Computed values

[HSE06 hybrid DFT] cerium-doped tetragonal-phase HfO2 (P42/nmc), doping level 37.5% of cation sites, cell and ions relaxed to zero stress, single Hf20Ce12O64 SQS cell (remark: not checked against measurements; the tetragonal cell is distorted, and is tetragonal only on average): one third of the trace of the optical dielectric tensor = 4.87
[r2SCAN+rVV10] P21/c HfO2 co-doped with 3.12% Nb on the cation sublattice and 1.56% N on the anion sublattice, cell and ions relaxed to zero stress, single Hf31NbO63N SQS cell (remark: not checked against measurements): one third of the trace of the optical dielectric tensor = 4.69
[DFT-LDA] tetragonal (P42/nmc) Hf0.5Zr0.5O2 with uncompensated vacancies on 3.12% of the O sites, clamped to the polar phase's (111) plane at -2% biaxial strain, in its own lowest orientation, one quasi-random Hf16Zr16O62 cell (remark: not checked against measurements): one third of the trace of the optical dielectric tensor = 5.99
[DFT (PBEsol)] ZrO2 in the monoclinic P21/c phase with cation-site fractions of 12.5% Gd and 6.25% Ge and a compensating O-site vacancy fraction of 3.12%, cell and ions relaxed to zero stress, single Zr26Gd4Ge2O62 SQS cell (remark: not checked against measurements): one third of the trace of the optical dielectric tensor = 5.07
[r2SCAN meta-GGA] Ga,Sc-codoped polar orthorhombic (Pca2_1) ZrO2 with Ga on 6.25% and Sc on 6.25% of the cation sites and compensating vacancies on 3.12% of the O sites, cell and ions relaxed to zero stress, single Zr28Ga2Sc2O62 SQS cell (remark: not checked against measurements; the polar phase is strongly distorted): one third of the trace of the optical dielectric tensor = 4.87
[r2SCAN+rVV10] cerium-doped tetragonal-phase ZrO2 (P42/nmc), doping level 6.25% of cation sites, polar-phase (111) in-plane lattice, ε_∥ = -2%, this phase in its lowest-energy epitaxial orientation, single quasirandom Zr30Ce2O64 supercell (remark: not checked against measurements): one third of the trace of the optical dielectric tensor = 5.22
[HSE06 hybrid DFT] P21/c monoclinic phase of ZrO2 with Ba dopants at 3.12% of cation sites and charge-neutralizing O vacancies at 1.56% of sites, cell and ions relaxed to zero stress, single Zr31BaO63 SQS cell (remark: not checked against measurements): one third of the trace of the optical dielectric tensor = 4.49
[r2SCAN meta-GGA] ZrO2 in the tetragonal P42/nmc structure with Mg replacing 3.12% of the cations, charge-balanced by vacancies on 1.56% of the O sites, polar-phase (111) in-plane lattice, ε_∥ = 0%, this phase in its lowest-energy epitaxial orientation, single quasirandom Zr31MgO63 supercell (remark: not checked against measurements): one third of the trace of the optical dielectric tensor = 5.00
[DFT-LDA] polar orthorhombic (Pca21) Hf0.5Zr0.5O2 with Ta on 6.25% of the cation sites and N on 3.12% of the anion sites, stress-free, one quasi-random Hf15Zr15Ta2O62N2 cell (remark: not checked against measurements): one third of the trace of the optical dielectric tensor = 5.52
[HSE06 hybrid DFT] polar orthorhombic (Pca21) ZrO2 with N on 3.12% of the anion sites and compensating vacancies on 1.56% of the O sites, stress-free, Zr32O61N2 cell (remark: not checked against measurements): one third of the trace of the optical dielectric tensor = 4.76
[r2SCAN+rVV10] tetragonal (P42/nmc) Hf0.5Zr0.5O2 with Mg on 3.12% of the cation sites and compensating vacancies on 1.56% of the O sites, clamped to the polar phase's (111) plane at +3% biaxial strain, in its own lowest orientation, one quasi-random Zr16Hf15MgO63 cell (remark: not checked against measurements; the tetragonal cell is distorted, and is tetragonal only on average): one third of the trace of the optical dielectric tensor = 4.80
[r2SCAN meta-GGA] polar Pca2₁ Hf0.5Zr0.5O2 containing Be on 6.25% of cation sites together with compensating O-site vacancies on 3.12% of O sites, cell and ions relaxed to zero stress, single Hf15Zr15Be2O62 SQS cell (remark: not checked against measurements): one third of the trace of the optical dielectric tensor = 4.69
[DFT (PBEsol)] polar Pca2₁ ZrO2 containing Yb on 18.8% of cation sites together with compensating O-site vacancies on 4.69% of O sites, cell and ions relaxed to zero stress, single Zr26Yb6O61 SQS cell (remark: not checked against measurements; the polar phase is strongly distorted): one third of the trace of the optical dielectric tensor = 5.24
[r2SCAN+rVV10] P42/nmc-phase ZrO2 with 12.5% La and 6.25% Ti cation substitution, compensated by vacancies on 3.12% of the O sites, cell and ions relaxed to zero stress, single Zr26La4Ti2O62 SQS cell (remark: not checked against measurements; the tetragonal cell is distorted, and is tetragonal only on average): one third of the trace of the optical dielectric tensor = 5.04
[r2SCAN+rVV10] Al-Ta co-doped m-ZrO2 (P21/c), 12.5 cat% Al and 12.5 cat% Ta, cell and ions relaxed to zero stress, single Zr24Al4Ta4O64 SQS cell (remark: not checked against measurements): one third of the trace of the optical dielectric tensor = 4.80
[r2SCAN+rVV10] HfO2 in the tetragonal P42/nmc structure with Sb replacing 18.8% of the cations, charge-balanced by vacancies on 4.69% of the O sites, cell and ions relaxed to zero stress, single Hf26Sb6O61 SQS cell (remark: not checked against measurements; the tetragonal cell is distorted, and is tetragonal only on average): one third of the trace of the optical dielectric tensor = 4.99
[r2SCAN meta-GGA] monoclinic (P21/c) HfO2 with Y on 3.12% of the cation sites, Gd on 3.12% of the cation sites and compensating vacancies on 1.56% of the O sites, stress-free, one quasi-random Hf30YGdO63 cell (remark: not checked against measurements): one third of the trace of the optical dielectric tensor = 4.50
[DFT (PBEsol)] Y-V co-doped m-ZrO2 (P21/c), 9.38 cat% Y and 9.38 cat% V, cell and ions relaxed to zero stress, single Zr26Y3V3O64 SQS cell (remark: not checked against measurements): one third of the trace of the optical dielectric tensor = 5.54
[DFT-LDA] monoclinic (P21/c) Hf0.5Zr0.5O2 with Si on 18.8% of the cation sites, stress-free, one quasi-random Hf13Zr13Si6O64 cell (remark: not checked against measurements): one third of the trace of the optical dielectric tensor = 4.85
[HSE06 hybrid DFT] tetragonal (P42/nmc) ZrO2 with Ce on 12.5% of the cation sites, with the dopants clustered on neighbouring sites, stress-free, Zr28Ce4O64 cell (remark: not checked against measurements): one third of the trace of the optical dielectric tensor = 4.86
[DFT (PBEsol)] Lu-Nb co-doped m-ZrO2 (P21/c), 3.12 cat% Lu and 3.12 cat% Nb, cell and ions relaxed to zero stress, single Zr30LuNbO64 SQS cell (remark: not checked against measurements): one third of the trace of the optical dielectric tensor = 5.34
[r2SCAN+rVV10] P42/nmc-phase ZrO2 with 6.25% Al and 3.12% Si cation substitution, compensated by vacancies on 1.56% of the O sites, cell and ions relaxed to zero stress, single Zr29Al2SiO63 SQS cell (remark: not checked against measurements; the tetragonal cell is distorted, and is tetragonal only on average; the cell is held, and may deform if free): one third of the trace of the optical dielectric tensor = 4.90
[DFT-LDA] Al-Ta co-doped m-Hf0.5Zr0.5O2 (P21/c), 6.25 cat% Al and 6.25 cat% Ta, cell and ions relaxed to zero stress, single Hf14Zr14Al2Ta2O64 SQS cell (remark: not checked against measurements): one third of the trace of the optical dielectric tensor = 5.12
[r2SCAN+rVV10] tetragonal (P42/nmc) Hf0.5Zr0.5O2 with La on 12.5% of the cation sites and Ta on 12.5% of the cation sites, stress-free, one quasi-random Hf12Zr12La4Ta4O64 cell (remark: not checked against measurements; the tetragonal cell is distorted, and is tetragonal only on average; the atoms moved further after the cell was relaxed, which leaves some stress): one third of the trace of the optical dielectric tensor = 4.93